First-principles data

low-density a-InGaZnO$_{4}$ model with ρ = 5.24 g·cm⁻³, O atom (bonded to 1 In and 2 Ga; 3.25 Å from the defect) at an O vacancy with one H 3.9 Å away (charge -1; as H on metal; the missing O was bonded to 2 In and 1 Ga; the metals nearest to the vacant site are In at 1.6 Å, In at 2.0 Å, In at 2.9 Å, In at 3.5 Å and Ga at 3.5 Å)
functional: r²SCAN
remark: not checked against measurements; a learned potential made the glass; metals trap two of the electrons, and in HSE06 such forms are almost never as stable as charge +1; without the cell's charged background, about 0.2 eV higher per unit of positive charge; with the core hole its sign may differ
O 1s binding energy shift without final-state effects, relative to the O average in the defect-free film: 0.26 eV
initial-state contribution to the O 1s binding energy shift, referenced to the same atom with no defect present: -0.06 eV

amorphous InGaO_x (In/Ga = 3/1), O atom (bonded to 3 In and 1 Ga; 3.64 Å from the defect) at interstitial H (charge -1; as H on metal; nearest metals In at 2.0 Å, In at 2.1 Å, In at 2.1 Å, In at 2.4 Å and In at 4.0 Å)
functional: r²SCAN
remark: not checked against measurements; a learned potential made the glass; usually not the lowest form at this charge; without the cell's charged background, about 0.2 eV higher per unit of positive charge; with the core hole its sign may differ
O 1s binding energy shift without final-state effects, relative to the O average in the defect-free film: 0.14 eV
initial-state contribution to the O 1s binding energy shift, referenced to the same atom with no defect present: 0.09 eV

amorphous In-Ga-Zn oxide (In:Ga:Zn = 1:4:1), O atom (bonded to 3 Ga; to 2 Ga without the defect; 3.53 Å from the defect) at an O vacancy with one H 2.5 Å away (charge +1; as H on metal; the missing O was bonded to 3 Ga; the metals nearest to the vacant site are Ga at 1.8 Å, Ga at 2.2 Å, Ga at 2.3 Å, Zn at 2.8 Å and Ga at 3.1 Å)
functional: r²SCAN
remark: not checked against measurements; a learned potential made the glass; without the cell's charged background, about 0.2 eV higher per unit of positive charge; with the core hole its sign may differ
O 1s binding energy shift without final-state effects, relative to the O average in the defect-free film: -0.28 eV
initial-state contribution to the O 1s binding energy shift, referenced to the same atom with no defect present: 0.09 eV

amorphous InZnO_x (In/Zn = 1/3), O atom (neighbours Zn at 1.95 Å (which has 5 O), Zn at 2.00 Å (4 O), In at 2.11 Å (5 O), In at 2.28 Å (5 O); 3.44 Å from the defect) at an O vacancy holding one H (charge -1; as H on metal; the missing O was bonded to 1 In and 3 Zn; nearest metals Zn at 1.9 Å, Zn at 2.0 Å, Zn at 2.1 Å, In at 2.2 Å and Zn at 3.1 Å)
functional: r²SCAN
remark: not checked against measurements; a learned potential made the glass; it may ionize in a larger cell; metals trap two of the electrons, and in HSE06 such forms are almost never as stable as charge +1; without the cell's charged background, about 0.2 eV higher per unit of positive charge; with the core hole its sign may differ
O 1s binding energy shift without final-state effects, relative to the O average in the defect-free film: -0.34 eV
initial-state contribution to the O 1s binding energy shift, referenced to the same atom with no defect present: -0.27 eV

amorphous GaZnO_x (Ga/Zn = 5/1), O atom (bonded to 2 Ga and 1 Zn; 2.58 Å from the defect) at an O vacancy (charge +2; the missing O was bonded to 2 Ga and 1 Zn; nearest metals Ga at 1.8 Å, Zn at 2.4 Å, Ga at 2.5 Å, Ga at 3.2 Å and Ga at 3.5 Å)
functional: r²SCAN
remark: not checked against measurements; a learned potential made the glass; without the cell's charged background, about 0.2 eV higher per unit of positive charge; with the core hole its sign may differ
O 1s binding energy shift without final-state effects, relative to the O average in the defect-free film: 0.28 eV
initial-state contribution to the O 1s binding energy shift, referenced to the same atom with no defect present: 0.41 eV

amorphous indium gallium zinc oxide with an atomic ratio of In:Ga:Zn = 3:2:1, O atom (neighbours Ga at 1.80 Å (which has 4 O), In at 2.15 Å (6 O), In at 2.22 Å (6 O); 2.6 Å from the defect) at an O vacancy (charge 0; the missing O was bonded to 1 In, 2 Ga and 1 Zn; nearest metals Ga at 1.8 Å, In at 1.8 Å, Zn at 2.5 Å, Ga at 2.5 Å and Ga at 3.5 Å)
functional: r²SCAN
remark: not checked against measurements; a learned potential made the glass; with the core hole its sign may differ
O 1s binding energy shift without final-state effects, relative to the O average in the defect-free film: 0.42 eV
initial-state contribution to the O 1s binding energy shift, referenced to the same atom with no defect present: 0.53 eV

amorphous GaZnO_x (Ga/Zn = 1/5), O atom (bonded to 4 Zn; 3.26 Å from the defect) at interstitial H (charge -1; as a hydroxyl; nearest metals Zn at 2.5 Å, Zn at 2.5 Å, Zn at 2.8 Å, Zn at 2.9 Å and Ga at 3.0 Å)
functional: r²SCAN
remark: not checked against measurements; a learned potential made the glass; metals trap two of the electrons, and in HSE06 such forms are almost never as stable as charge +1; includes a lasting rearrangement of the glass; without the cell's charged background, about 0.2 eV higher per unit of positive charge; with the core hole its sign may differ
O 1s binding energy shift without final-state effects, relative to the O average in the defect-free film: 0.22 eV
initial-state contribution to the O 1s binding energy shift, referenced to the same atom with no defect present: 0.11 eV

amorphous InGaO_x (In/Ga = 1/2), O atom (bonded to 4 Ga; 3.65 Å from the defect) at interstitial H (charge -1; as a hydroxyl; nearest metals Ga at 2.5 Å, Ga at 2.6 Å, In at 2.9 Å, In at 3.1 Å and Ga at 3.3 Å)
functional: r²SCAN
remark: not checked against measurements; a learned potential made the glass; it may ionize in a larger cell; metals trap two of the electrons, and in HSE06 such forms are almost never as stable as charge +1; without the cell's charged background, about 0.2 eV higher per unit of positive charge; with the core hole its sign may differ
O 1s binding energy shift without final-state effects, relative to the O average in the defect-free film: 1.06 eV
initial-state contribution to the O 1s binding energy shift, referenced to the same atom with no defect present: -0.04 eV

amorphous Ga-Zn oxide (Ga:Zn = 1:2), O atom (bonded to 4 Zn; 3.03 Å from the defect) at interstitial H (charge -1; as a hydroxyl; nearest metals Zn at 2.2 Å, Zn at 2.4 Å, Zn at 2.4 Å, Zn at 2.5 Å and Zn at 2.6 Å)
functional: r²SCAN
remark: not checked against measurements; a learned potential made the glass; metals trap two of the electrons, and in HSE06 such forms are almost never as stable as charge +1; includes a lasting rearrangement of the glass; without the cell's charged background, about 0.2 eV higher per unit of positive charge; with the core hole its sign may differ
O 1s binding energy shift without final-state effects, relative to the O average in the defect-free film: -0.41 eV
initial-state contribution to the O 1s binding energy shift, referenced to the same atom with no defect present: -0.24 eV

amorphous InZnO_x (In/Zn = 5/1), O atom (bonded to 4 In; 3.46 Å from the defect) at interstitial H (charge +1; as a hydroxyl; nearest metals In at 2.6 Å, In at 2.8 Å, In at 2.9 Å, In at 2.9 Å and In at 3.1 Å)
functional: r²SCAN
remark: not checked against measurements; a learned potential made the glass; without the cell's charged background, about 0.2 eV higher per unit of positive charge; with the core hole its sign may differ
O 1s binding energy shift without final-state effects, relative to the O average in the defect-free film: 0.45 eV
initial-state contribution to the O 1s binding energy shift, referenced to the same atom with no defect present: 0.08 eV

amorphous indium gallium zinc oxide with an atomic ratio of In:Ga:Zn = 10:1:1, O atom (bonded to 3 In and 1 Ga; 2.95 Å from the defect) at an O vacancy with one H 2.5 Å away (charge -1; as H on metal; the missing O was bonded to 3 In and 1 Ga; the metals nearest to the vacant site are Ga at 1.6 Å, In at 2.1 Å, In at 2.2 Å, In at 2.4 Å and In at 3.6 Å)
functional: r²SCAN
remark: not checked against measurements; a learned potential made the glass; the structure isn't a minimum in HSE06; metals trap two of the electrons, and in HSE06 such forms are almost never as stable as charge +1; without the cell's charged background, about 0.2 eV higher per unit of positive charge; with the core hole its sign may differ
O 1s binding energy shift without final-state effects, relative to the O average in the defect-free film: 0.00 eV
initial-state contribution to the O 1s binding energy shift, referenced to the same atom with no defect present: -0.09 eV

amorphous GaZnO_x (Ga/Zn = 1/1), O atom (bonded to 2 Ga and 1 Zn; 1.99 Å from the defect) at an O vacancy (charge +2; the missing O was bonded to 2 Ga and 1 Zn; nearest metals Zn at 2.1 Å, Ga at 2.1 Å, Ga at 2.5 Å, Ga at 3.1 Å and Ga at 3.7 Å)
functional: r²SCAN
remark: not checked against measurements; a learned potential made the glass; includes a lasting rearrangement of the glass; without the cell's charged background, about 0.2 eV higher per unit of positive charge; with the core hole its sign may differ
O 1s binding energy shift without final-state effects, relative to the O average in the defect-free film: 0.07 eV
initial-state contribution to the O 1s binding energy shift, referenced to the same atom with no defect present: 0.17 eV

amorphous InZnO_x (In/Zn = 1/2), O atom (bonded to 4 In; 3.48 Å from the defect) at an O vacancy holding two H (charge +2; as one H on metal and a hydroxyl; the missing O was bonded to 2 In and 2 Zn; nearest metals In at 2.1 Å, Zn at 2.1 Å, Zn at 2.4 Å, In at 2.8 Å and Zn at 3.0 Å)
functional: r²SCAN
remark: not checked against measurements; a learned potential made the glass; without the cell's charged background, about 0.2 eV higher per unit of positive charge; with the core hole its sign may differ
O 1s binding energy shift without final-state effects, relative to the O average in the defect-free film: 0.18 eV
initial-state contribution to the O 1s binding energy shift, referenced to the same atom with no defect present: 0.09 eV

amorphous In-Ga-Zn oxide (In:Ga:Zn = 1:2:1), O atom (bonded to 2 In and 2 Zn; 3.44 Å from the defect) at an O vacancy with one H 3.5 Å away (charge -1; as H on metal; the missing O was bonded to 1 In and 2 Ga; the metals nearest to the vacant site are In at 1.5 Å, Ga at 1.7 Å, In at 2.6 Å, Ga at 2.9 Å and Ga at 3.2 Å)
functional: r²SCAN
remark: not checked against measurements; a learned potential made the glass; metals trap two of the electrons, and in HSE06 such forms are almost never as stable as charge +1; without the cell's charged background, about 0.2 eV higher per unit of positive charge; with the core hole its sign may differ
O 1s binding energy shift without final-state effects, relative to the O average in the defect-free film: -0.76 eV
initial-state contribution to the O 1s binding energy shift, referenced to the same atom with no defect present: -0.35 eV

amorphous InGaO_x (In/Ga = 2/1), O atom (bonded to 2 In and 2 Ga; 3.79 Å from the defect) at an O vacancy (charge +2; the missing O was bonded to 1 In and 2 Ga; nearest metals Ga at 2.1 Å, In at 2.2 Å, Ga at 2.6 Å, Ga at 2.8 Å and In at 3.6 Å)
functional: r²SCAN
remark: not checked against measurements; a learned potential made the glass; includes a lasting rearrangement of the glass; without the cell's charged background, about 0.2 eV higher per unit of positive charge; with the core hole its sign may differ
O 1s binding energy shift without final-state effects, relative to the O average in the defect-free film: -0.07 eV
initial-state contribution to the O 1s binding energy shift, referenced to the same atom with no defect present: 0.09 eV

amorphous InGaO_x (In/Ga = 1/1), O atom (bonded to 2 In and 1 Ga; 3.82 Å from the defect) at interstitial H (charge +1; as a hydroxyl; nearest metals Ga at 2.4 Å, In at 2.6 Å, In at 2.6 Å, In at 2.7 Å and In at 2.9 Å)
functional: r²SCAN
remark: not checked against measurements; a learned potential made the glass; without the cell's charged background, about 0.2 eV higher per unit of positive charge; with the core hole its sign may differ
O 1s binding energy shift without final-state effects, relative to the O average in the defect-free film: 0.24 eV
initial-state contribution to the O 1s binding energy shift, referenced to the same atom with no defect present: 0.51 eV